First-principles data

Hf$_{4}$N (01$\bar{1}$2) surface (P$\bar{3}$m1, #164) | r2SCAN meta-GGA | surface formation energy 1.84 J/m^2
X2 phase yttrium oxyorthosilicate (31$\bar{2}$) surface | r2SCAN meta-GGA | surface formation energy 1.31 J/m^2
Sr3Lu4O9 (R3), (01-12) surface | r2SCAN meta-GGA | surface formation energy 1.09 J/m^2
VW4 (I4/mmm), (110) surface | r2SCAN meta-GGA | surface formation energy 3.46 J/m^2
O$_{12}$Pt$_{3}$Ta$_{2}$Ti$_{2}$ (301) surface (Pn$\bar{3}$, #201) | r2SCAN meta-GGA (remark: may be polar) | surface formation energy 1.04 J/m^2
CdF$_{4}$I$_{2}$Si (116) surface (I$\bar{4}$, #82) | r2SCAN meta-GGA | surface formation energy 0.12 J/m^2
Ga$_{2}$Os$_{5}$Ta$_{2}$ (110) surface (Cmcm, #63) | r2SCAN meta-GGA | surface formation energy 2.60 J/m^2
calcium dioxide (210) surface (Pa$\bar{3}$, #205) | r2SCAN meta-GGA | surface formation energy 0.88 J/m^2